{"compound": "Cl⁻ + Au(CO)⁺ ion-pair channel of gas-phase AuCl(CO) under electron impact", "method": "B2GP-PLYP-D3(BJ)//ωB97X-D3(BJ)", "remark": "not checked against measurements", "thermodynamic threshold energy at 0 K [eV]": 8.69}
{"compound": "dissociation of an isolated RuO2F2 molecule into RuOF2 and O⁻ upon capture of a free electron", "method": "CCSD(T)//ωB97X-D3(BJ)", "remark": "not checked against measurements; some of this molecule's thresholds have a large triples correction", "thermodynamic threshold energy at 0 K [eV]": 2.29}
{"compound": "gas-phase ion-pair formation e⁻ + InH3(OMe2) → InH3⁻ + Me2O⁺ + e⁻", "method": "B2GP-PLYP-D3(BJ)//ωB97X-D3(BJ)", "remark": "not checked against measurements", "thermodynamic threshold energy at 0 K [eV]": 9.96}
{"compound": "gas-phase ion-pair formation e⁻ + SiMe3(NHtBu) → SiMe2(NHtBu)⁺ + CH3⁻ + e⁻", "method": "PBE0-D3(BJ)//ωB97X-D3(BJ)", "remark": "not checked against measurements", "thermodynamic threshold energy at 0 K [eV]": 9.24}
{"compound": "dissociation of an isolated RuO2I molecule into RuO2 and I⁻ upon capture of a free electron", "method": "r2SCAN-D4//ωB97X-D3(BJ)", "remark": "not checked against measurements", "thermodynamic threshold energy at 0 K [eV]": -0.16}
{"compound": "gas-phase dissociative ionization e⁻ + ZrCpH → ZrCp + H⁺ + 2 e⁻", "method": "CCSD(T)//ωB97X-D3(BJ)", "remark": "not checked against measurements; a ground state's spin is unsure", "thermodynamic threshold energy at 0 K [eV]": 16.87}
{"compound": "gas-phase EI fragmentation As(CF3)2 + e⁻ → [As(CF3)]⁺ (rearrangement ion) + CF3 + 2e⁻", "method": "r2SCAN-D4//ωB97X-D3(BJ)", "remark": "not checked against measurements", "thermodynamic threshold energy at 0 K [eV]": 10.88}
{"compound": "dissociative (e,2e) reaction of gas-phase CF3O leading to neutral CF3 and the O⁺ ion", "system": "parent molecule: trifluoromethoxy radical", "method": "r2SCAN-D4//ωB97X-D3(BJ)", "remark": "not checked against measurements", "thermodynamic threshold energy at 0 K [eV]": 17.93}
{"compound": "gas-phase dissociative electron attachment e⁻ + MgCl(OiPr) → Mg(OiPr)⁻ + Cl", "method": "CCSD(T)//ωB97X-D3(BJ)", "remark": "not checked against measurements", "thermodynamic threshold energy at 0 K [eV]": 3.52}
{"compound": "the gas-phase dissociative ionization e⁻ + Hmmp → CH3OCH2C(CH3)2⁺ + OH + 2 e⁻", "system": "parent molecule: 1-methoxy-2-methyl-2-propanol", "method": "B2GP-PLYP-D3(BJ)//ωB97X-D3(BJ)", "remark": "this method's mean absolute error is over its lab check's limit", "thermodynamic threshold energy at 0 K [eV]": 10.65}
{"compound": "O⁻ + ReO(OH)⁺ ion-pair channel of gas-phase ReO2(OH) under electron impact", "method": "ωB97M-V//ωB97X-D3(BJ)", "remark": "not checked against measurements", "thermodynamic threshold energy at 0 K [eV]": 13.84}
{"compound": "the gas-phase dissociative electron attachment e⁻ + InMe2(NH2) → InMe(NH2) + CH3⁻", "method": "PBE0-D3(BJ)//ωB97X-D3(BJ)", "remark": "not checked against measurements", "thermodynamic threshold energy at 0 K [eV]": 2.71}
{"compound": "reaction WF5(SH)(g) + e⁻ → WF5(g) + SH⁺(g) + 2e⁻", "method": "PBE0-D3(BJ)//ωB97X-D3(BJ)", "remark": "not checked against measurements", "thermodynamic threshold energy at 0 K [eV]": 12.72}
{"compound": "dissociation of an isolated HfBr3 molecule into HfBr2 and Br⁻ upon capture of a free electron", "method": "ωB97M-V//ωB97X-D3(BJ)", "remark": "not checked against measurements; spin-contaminated", "thermodynamic threshold energy at 0 K [eV]": 1.05}
{"compound": "gas-phase dissociative ionization e⁻ + FeCpH(CO) → FeCpH⁺ (rearranged) + CO + 2 e⁻", "method": "r2SCAN-D4//ωB97X-D3(BJ)", "remark": "not checked against measurements", "thermodynamic threshold energy at 0 K [eV]": 9.38}
{"compound": "gas-phase dissociative ionization e⁻ + InH2(NHtBu) → InH2 + NHtBu⁺ (rearranged) + 2 e⁻", "method": "PBE0-D3(BJ)//ωB97X-D3(BJ)", "remark": "not checked against measurements", "thermodynamic threshold energy at 0 K [eV]": 7.83}
{"compound": "dissociative (e,2e) reaction of gas-phase RuO2 leading to neutral RuO and the O⁺ ion", "method": "CCSD(T)//ωB97X-D3(BJ)", "remark": "not checked against measurements; a large triples correction", "thermodynamic threshold energy at 0 K [eV]": 19.03}
{"compound": "gas-phase ion-pair formation e⁻ + HfCl2(OEt) → HfCl(OEt)⁺ + Cl⁻ + e⁻", "method": "B2GP-PLYP-D3(BJ)//ωB97X-D3(BJ)", "remark": "not checked against measurements", "thermodynamic threshold energy at 0 K [eV]": 8.32}
{"compound": "gas-phase dissociative ionization e⁻ + SiHMe2Cl → SiHMe2 + Cl⁺ + 2 e⁻", "method": "B2GP-PLYP-D3(BJ)//ωB97X-D3(BJ)", "remark": "not checked against measurements", "thermodynamic threshold energy at 0 K [eV]": 17.77}
{"compound": "gas-phase dissociative electron attachment e⁻ + C5Me5H → C9H13⁻ (SMILES CC1=C(C)C(C)=C(C)[CH]1) + CH3", "system": "parent molecule: pentamethylcyclopentadiene", "method": "r2SCAN-D4//ωB97X-D3(BJ)", "remark": "not checked against measurements", "thermodynamic threshold energy at 0 K [eV]": 1.30}
{"compound": "gas-phase DEA reaction e⁻ + C4H2 → C2H⁻ + C2H", "system": "parent molecule: butadiyne", "method": "PBE0-D3(BJ)//ωB97X-D3(BJ)", "remark": "not checked against measurements", "thermodynamic threshold energy at 0 K [eV]": 4.27}
{"compound": "the gas-phase ion-pair formation e⁻ + SbH2(NEtMe) → SbH2⁻ + NEtMe⁺ (rearranged) + e⁻", "method": "PBE0-D3(BJ)//ωB97X-D3(BJ)", "remark": "not checked against measurements", "thermodynamic threshold energy at 0 K [eV]": 5.89}
{"compound": "electron-attachment-induced NH2 loss from gas-phase SiH2(NH2)2 giving SiH2(NH2)⁻", "method": "ωB97M-V//ωB97X-D3(BJ)", "remark": "not checked against measurements", "thermodynamic threshold energy at 0 K [eV]": 3.57}
{"compound": "gas-phase dissociative ionization e⁻ + AlMePh → AlPh⁺ + CH3 + 2 e⁻", "method": "r2SCAN-D4//ωB97X-D3(BJ)", "remark": "not checked against measurements", "thermodynamic threshold energy at 0 K [eV]": 9.33}